At the r2SCAN-D4//ωB97X-D3(BJ) level, the gas-phase dissociation InMe(NH2) → In(NH2) + CH3 (remark: not checked against measurements) shows a bond dissociation energy at 0 K of 0.76 eV.
At the r2SCAN-D4//ωB97X-D3(BJ) level, the gas-phase dissociation GeEtCl3 → GeEtCl2 + Cl (remark: not checked against measurements) shows a bond dissociation energy at 0 K of 3.93 eV.
At the CCSD(T)//ωB97X-D3(BJ) level, the gas-phase dissociation GaH2(OiPr) → GaH(OiPr) + H (remark: not checked against measurements) shows a bond dissociation energy at 0 K of 3.42 eV.
At the ωB97M-V//ωB97X-D3(BJ) level, the gas-phase dissociation AlMe3(PMe3) → AlMe3 + PMe3 (remark: not checked against measurements) shows a bond dissociation energy at 0 K of 0.86 eV.
At the ωB97M-V//ωB97X-D3(BJ) level, the gas-phase dissociation MoOCl(NMe2) → MoOCl + NMe2 (remark: not checked against measurements; a ground state's spin is unsure) shows a bond dissociation energy at 0 K of 3.31 eV.
At the CCSD(T)//ωB97X-D3(BJ) level, the InBrI + Br channel of gas-phase InBr<sub>2</sub>I dissociation (remark: not checked against measurements) shows a bond dissociation energy at 0 K of 3.13 eV.
According to r2SCAN-D4//ωB97X-D3(BJ), InCl(OH)<sub>2</sub>(g) dissociating to InCl(OH)(g) and OH(g) (remark: not checked against measurements) has a bond dissociation energy at 0 K of 3.33 eV.
At the ωB97M-V//ωB97X-D3(BJ) level, the ZrFCl + F channel of gas-phase ZrF<sub>2</sub>Cl dissociation (remark: not checked against measurements) shows a bond dissociation energy at 0 K of 6.90 eV.
At the CCSD(T)//ωB97X-D3(BJ) level, the gas-phase dissociation BMe(OMe)2 → BMe(OMe) + OCH3 (remark: not checked against measurements) shows a bond dissociation energy at 0 K of 5.79 eV.
At the PBE0-D3(BJ)//ωB97X-D3(BJ) level, the gas-phase dissociation Si(NMe2)3(NEtMe) → Si(NMe2)3 + NEtMe (remark: not checked against measurements) shows a bond dissociation energy at 0 K of 3.98 eV.
According to ωB97M-V//ωB97X-D3(BJ), the gas-phase dissociation OsBr4 → OsBr3 + Br (remark: not checked against measurements; a ground state's spin is unsure) has a bond dissociation energy at 0 K of 2.37 eV.
According to ωB97M-V//ωB97X-D3(BJ), the B + S dissociation channel of the isolated BS molecule (remark: not checked against measurements) has a bond dissociation energy at 0 K of 5.73 eV.
At the ωB97M-V//ωB97X-D3(BJ) level, the gas-phase dissociation GeH4 → GeH3 + H (remark: not checked against measurements) shows a bond dissociation energy at 0 K of 3.56 eV.
According to ωB97M-V//ωB97X-D3(BJ), the gas-phase dissociation HfCpBr3 → HfCpBr2 + Br (remark: not checked against measurements) has a bond dissociation energy at 0 K of 4.27 eV.
At the r2SCAN-D4//ωB97X-D3(BJ) level, the gas-phase dissociation GeMe3(SiMe3) → GeMe3 + SiMe3 (remark: not checked against measurements) shows a bond dissociation energy at 0 K of 3.02 eV.
According to B2GP-PLYP-D3(BJ)//ωB97X-D3(BJ), the gas-phase dissociation ZnEt2(OMe2) → ZnEt2 + Me2O (remark: not checked against measurements) has a bond dissociation energy at 0 K of 0.29 eV.